First-principles data

[DFT (r2SCAN)] amorphous oxide with a metal composition of In:Ga:Zn = 1:4:1, O atom (bonded to 3 Ga; 3.26 Å from the defect) at an O vacancy (charge +2; the missing O was bonded to 1 In, 1 Ga and 1 Zn; nearest metals Zn at 2.2 Å, In at 2.4 Å, Ga at 2.7 Å, Ga at 3.2 Å and Ga at 3.8 Å) (remark: such values missed their lab check; a learned potential made the glass): C_Q (e²qQ/h) of ¹⁷O = 4.42 MHz, electric field gradient asymmetry parameter = 0.50
[DFT (r2SCAN)] amorphous indium-gallium oxide (1:2 In:Ga), Ga atom (bonded to 4 O at 1.78 to 1.93 Å), pristine, quenched model 4 (remark: such values missed their lab check; a learned potential made the glass): NQCC C_Q for Ga-71 = 20.5 MHz, electric field gradient asymmetry parameter = 0.75
[hybrid DFT (HSE06)] In on P's site near the interface of pseudomorphic In0.5Ga0.5As on InP(001), 8.1 Å into the InP from interface 1, at a site bonded to 4 In (remark: one site in one model; this method missed its lab check): defect level above the In0.5Ga0.5As VBM for a change of charge from +1 to 0 with atoms frozen in the initial-state geometry = 0.41 eV, relaxation energy after the vertical transition from charge +1 to 0 = 0.26 eV, defect level above the In0.5Ga0.5As VBM for a change of charge from 0 to +1 with atoms frozen in the initial-state geometry = -0.08 eV, relaxation energy after the vertical transition from charge 0 to +1 = 0.23 eV, configuration-coordinate difference ΔQ between the +1 and 0 charge states = 3.2 amu^½ Å
[optB86b-vdW on r2SCAN geometries] Ta2C in P-3m1, no. 164, Y_Ta, chemical-potential range limited by precipitation of the pure elements or by vacancies forming spontaneously, without other compounds as competing phases (remark: not checked against measurements): solution energy of Y under Ta-rich conditions, relative to bulk Y = 1.92 eV, solution energy of Y under C-rich conditions, relative to bulk Y = 0.93 eV
[transition-state theory on r2SCAN+rVV10] α-AlF3(01-12) at its fivefold site, ligand transfer F* + Zn(C2H5)2 → C2H5* + ZnF(C2H5), which hands C2H5 to a top Al atom (originally bonded to 5 F), 1.92 nm² cell (remark: this method missed its lab check on barriers; a lower path may exist; the products lie above the transition state): log10(k/s⁻¹) from the adsorbed state at 150 °C = 4.4, log10(k/s⁻¹) from the adsorbed state at 250 °C = 5.9, log10(k/s⁻¹) from the adsorbed state at 350 °C = 6.9
[DFT (PBEsol)] hydroxylated α-Al2O3(0001), with 15.3 bridging OH per nm², band of the Al-O stretch of OH bonded to two Al (4 modes per cell) at the reacting site after the step O-H* + MoOCl4 → O-MoOCl3* + HCl, 1.4 nm² cell (remark: such values missed their lab check in r2SCAN+rVV10; the product may have lower forms; less sure, as it couples to atoms that were held): intensity-weighted harmonic frequency ΣI_iω_i/ΣI_i = 670 1/cm
[B3LYP-D4/C-PCM] TS2 for aqueous cleavage of the Si-Si bond of SiHF2-SiH3 (silicon cluster model) by NH2O⁻, 3 further explicit waters, etchant at 1 mol/L, associative path; at this point: Si-O forms: Si(central)–Si(leaving) bond length = 2.379 Å, imaginary frequency magnitude = 56 1/cm, length of the partially formed Si-O bond = 2.268 Å, ∠(incoming group···central atom–leaving group) = 89 degrees
[PBEsol (partly with r2SCAN force constants) + T-matrix and Boltzmann transport] bixbyite In2O3 in Ia-3, no. 206, Cd_In, In site with C2 symmetry, charge state -1, free-carrier scattering neglected, defect concentration 1 × 10²⁰ cm⁻³, at 300 K, within the RTA (remark: the same calculation in r2SCAN missed its lab check on dopants that give free carriers; the defect's scattering is probably a little low): frequency up to which the spectral thermal conductivity integrates to 50% of κ_lat = 1.5 THz, phonon MFP at 50% thermal conductivity accumulation = 130 nm
[r2SCAN+rVV10] GaF3(01-12) at its fivefold site, ligand transfer F* + NbCl5 → Cl* + NbFCl4, which hands Cl to a top Ga atom (originally bonded to 5 F), 2.01 nm² cell (remark: this method missed its lab check on barriers; a lower path may exist; a more strongly bound state lies off this path; no saddle was found; the ligand ends on another atom): overall energy barrier, desorption included (largest energy rise from any state to any later state) = 1.35 eV
[optB88-vdW//rev-vdW-DF2] CH3CH2I(a) → CH3CHI(a) + H(a) on Ru(0001) precovered with 1.3 2,4-dimethylpentadienyl/nm², 1.59 nm² cell, dmpd: 2,4-dimethylpentadienyl (remark: the same calculation in rev-vdW-DF2 missed its lab check on clean surfaces' barriers; any barrier to entering the layer is left out; only an estimate, as no saddle converged; further bonds break past the saddle): transition-state level on the energy profile, with the gas-phase reactant as zero = -0.30 eV
[r2SCAN+rVV10] Ge0.875Sn0.125(001)-(2×1) with H background coverage around the reaction site, fully strained to Ge (−1.9%), reaction Si2H6(g) → SiH3* + SiH3* (dissociative adsorption) at the two atoms of one dimer (bare Ge and bare Ge), A = 2.56 nm² per surface cell (remark: one random arrangement of the alloy): zero-point energy correction to the activation energy from the adsorbed state = 0.02 eV, zero-point vibrational energy (ZPVE) correction to the TS energy, relative to the separated reactants = 0.04 eV, ΔE_ZPE of adsorption, prior to reaction = 0.02 eV, ZPE correction to the reaction energy, separated reactants → product = 0.04 eV
[DFT (r2SCAN)] NbAl3 in I4/mmm, no. 139, V_Nb–B complex, 4 Al and 1 Nb around B, counting Nb vacancy formation relative to pure Nb, B chemical potential set by its α-rhombohedral phase (remark: not checked against measurements; a site further from the vacancy may bind it more): solution energy without ZPE correction = 4.70 eV